Calculated properties

zinc blende AlN with In on 8.33% of the cation sites and Lu on 8.33% of the cation sites (stress-free, one quasi-random Al40In4Lu4N48 cell) was studied in r2SCAN+rVV10, where its CN_eff(Al) equals 4.0, its mean Al bond length equals 1.903 angstrom, its CN_eff(Lu) equals 4.0, its mean Lu bond length equals 2.136 angstrom, its CN_eff(In) equals 4.0 and its mean In bond length equals 2.127 angstrom.
Mg-Ge co-doped h-BN-like AlN (4.17% Mg, 4.17% Ge of cation sites), constrained to be planar (zero pressure, one Al$_{44}$Mg$_{2}$Ge$_{2}$N$_{48}$ SQS) was studied in r2SCAN+rVV10, where its CN_eff(Al) equals 4.7, its mean Al bond length equals 1.946 angstrom, its CN_eff(Mg) equals 4.9, its mean Mg bond length equals 2.061 angstrom, its CN_eff(Ge) equals 4.6 and its mean Ge bond length equals 1.927 angstrom.
Within r2SCAN+rVV10, antipolar o-ZrO$_{2}$ (Pbca) with 6.25% of cation sites occupied by Al and 3.12% by W (zero pressure, one Zr$_{29}$Al$_{2}$WO$_{64}$ SQS) is found to have a CN_eff(Al) of 5.3, a mean Al bond length of 1.960 angstrom, a CN_eff(Zr) of 6.8, a mean Zr bond length of 2.145 angstrom, a CN_eff(W) of 6.4 and a mean W bond length of 1.969 angstrom.
Within r2SCAN+rVV10, zinc blende Al0.75Sc0.25N with C on 2.08% of the anion sites and O on 2.08% of the anion sites (zero pressure, one Al$_{36}$Sc$_{12}$CN$_{46}$O SQS) is found to have a CN_eff(Al) of 4.0, a mean Al bond length of 1.908 angstrom, a CN_eff(Sc) of 4.0, a mean Sc bond length of 2.066 angstrom, a CN_eff(N) of 3.9 and a mean N bond length of 1.934 angstrom.
Within r2SCAN+rVV10, rock salt AlN with Ca on 16.7% of the cation sites and Ge on 16.7% of the cation sites (stress-free, one quasi-random Al32Ca8Ge8N48 cell) is found to have a CN_eff(Al) of 5.3, a mean Al bond length of 2.040 angstrom, a CN_eff(Ge) of 4.6, a mean Ge bond length of 1.959 angstrom, a CN_eff(Ca) of 5.8 and a mean Ca bond length of 2.287 angstrom.
Al/V co-doped tetragonal HfO$_{2}$ (P42/nmc) with 9.38% Al and 9.38% V on the cation sites (zero pressure, one Hf$_{26}$Al$_{3}$V$_{3}$O$_{64}$ SQS) was studied in r2SCAN+rVV10 (remark: the tetragonal cell is distorted, and is tetragonal only on average), where its CN_eff(Al) equals 4.0, its mean Al bond length equals 1.811 angstrom, its CN_eff(Hf) equals 6.3, its mean Hf bond length equals 2.113 angstrom, its CN_eff(V) equals 4.6 and its mean V bond length equals 1.796 angstrom.
Within r2SCAN+rVV10, zinc blende AlN co-doped with 8.33% Li and 16.7% Hf on the cation sites (zero pressure, one Al$_{36}$Hf$_{8}$Li$_{4}$N$_{48}$ SQS) is found to have a CN_eff(Al) of 3.9, a mean Al bond length of 1.897 angstrom, a CN_eff(Li) of 3.7, a mean Li bond length of 2.058 angstrom, a CN_eff(Hf) of 3.9 and a mean Hf bond length of 2.035 angstrom.
Within r2SCAN+rVV10, zinc blende Al$_{0.75}$Sc$_{0.25}$N co-doped with 2.08% Mg and 2.08% Hf on the cation sites (zero pressure, one Al$_{34}$Sc$_{12}$HfMgN$_{48}$ SQS) is found to have a CN_eff(Al) of 4.0, a mean Al bond length of 1.908 angstrom, a CN_eff(Sc) of 4.0, a mean Sc bond length of 2.067 angstrom, a CN_eff(Mg) of 4.0 and a mean Mg bond length of 2.052 angstrom.